crystal, space group, system, functional, remark, result, measured
bcc chromium, -, +1% isotropic strain within the (001) plane, DFT (PBEsol), doubtful: two programs disagree under PBEsol, extinction coefficient k at 589 nm 4.169; extinction coefficient k at 193 nm 1.590, -
LiVIrAl intermetallic, F-43m, -, HISS, -, computed band gap E_g 1.1 eV, -
AlN, Fm-3m, -0.75% uniaxial strain along [001], hybrid DFT (HSE06), -, density 4.171 g/cm3; ⟨d_NN⟩ 2.000 angstrom; shortest Al–neighbor distance in the first coordination shell 2.000 angstrom; maximum first-shell Al–neighbour separation r_max 2.020 angstrom; mean lateral strain ε_lat 0.211 %, "unstrained AlN (phase not stated): density 3.26 g/cm³ (298 K, hexagonal)"
GeClBr, C2/m, P = 4 GPa, rev-vdW-DF2, -, volume 24 Å³ per atom, -
ordered BaIn2.5Al1.5, P-4m2, +1.5% isotropic strain within the (001) plane, LAK, -, computed band gap E_g 0.0 eV, -
ordered Ta0.6Nb0.4C, Immm, +1.5% isotropic strain within the (010) plane, optB88-vdW, -, "near-Fermi-level density of states (DOS, window half-width ≈ 0.2 eV) 0.353 states/eV per atom", -
Zr4MoN5 (zirconium molybdenum nitride), R-3m, -, PET-OMat-S (machine-learned potential), -, incompressibility 247 GPa, -
RhCoPtAl, Pmmm, spins up-up-down, DFT (PBEsol), -, magnetization M 0.2 μB per atom, -
FeZn6 intermetallic, Fm-3m, magnetic moments reversed on every other (111) plane, DFT (r2SCAN), -, density 7.312 g/cm3; ⟨d_NN⟩ 2.616 angstrom, -
Bi2GeO5, Cmc2_1, -3.6% uniaxial deformation along [010], DFT (r2SCAN), -, E_strain 6.617 meV atom⁻¹; stress along the uniaxial loading direction (positive for tension) -3.823 GPa, -
Cr3W3Ge2 (chromium tungsten germanide), R32, with the lattice vectors of V3Cr3Ge2, hybrid DFT (HSE06), -, computed band gap E_g 0.0 eV, -
IrAgCu2Ga4 intermetallic, P3m1, -, MACE-MPA-0 (machine-learned potential), -, formation energy from the elements -0.1 eV/atom, -
SnPdTe3Se, P3m1, -, HSE12s, -, computed band gap E_g 0.0 eV, -
InHO, P-1, -, SevenNet-0+D3(BJ) (machine-learned potential), -, formation energy from the elements -0.8 eV/atom, -
ordered GaP0.25As0.25Sb0.5, Amm2, -, r2SCAN+rVV10, -, average electron effective mass 0.04 m_0, -
ZrB2C, R-3m, -, DFT (PBEsol), -, elastic stiffness c33 365.1 GPa; elastic stiffness c44 60.76 GPa; Poisson's ratio (Voigt–Reuss–Hill average) 0.268; polycrystalline longitudinal elastic wave velocity v_l 8.441 km s⁻¹; transverse acoustic velocity v_T in polycrystalline form 4.755 km s⁻¹; Debye temperature Θ_D from the average sound velocity 734.7 K, -
L10 NiMn, P4/mmm, on the lattice of RuMn, DFT (PBEsol), -, transverse acoustic velocity v_T in polycrystalline form 3.077 km s⁻¹; Debye temperature Θ_D from the average sound velocity 439.0 K, "unstrained NiMn (L1_0, P4/mmm): Debye temperature 422 K (calorimetric, low-temperature specific heat)"
C10H18Br2N4S2Sn, P-1, +1.2% uniaxial deformation along [010], rVV10, "doubtful: the cells may differ in a second way, such as a distortion that only some of them made, so their differences needn't come from the stated change", m_h* (harmonic average over directions) 4.542 m_0; E_strain -0.366 meV atom⁻¹, -
Pd5Pt, P-62m, -, DFT (PBEsol), -, volume 15 Å³ per atom, -
SrNbPS2, P4/mmm, -, hybrid DFT (HSE06), -, "near-Fermi-level density of states (DOS, window half-width ≈ 0.2 eV) 0.219 states/eV per atom", -
YSnGe (yttrium tin germanide), P6_3/mmc, -, DFT (r2SCAN), -, formation energy from the elements -0.4 eV/atom, -
C4Cl3CoO4Ge, R3, at 1 GPa, r2SCAN+D3(BJ), -, lowest Γ-point phonon frequency excluding acoustic modes (imaginary reported as negative) 66.78 cm-1, -
Na2CaMnP2O8, P-3m1, -, revTPSS, -, magnetization M 0.4 μB per atom, -
beta-zirconium monosilicide, -, +1.5% uniaxial deformation along [100], HISS, -, "near-Fermi-level density of states (DOS, window half-width ≈ 0.2 eV) 0.219 states/eV per atom; ⟨v_F⟩ 5.547 10⁵ m/s; E_strain 2.135 meV atom⁻¹; stress along the uniaxial loading direction (positive for tension) 2.777 GPa", -